Computed values

DFT-r2SCAN gives rock-salt carborundum (remark: doubtful: it includes the strain energy of another functional's geometry) an energy relative to the P3m1 phase of 834.3 meV/atom.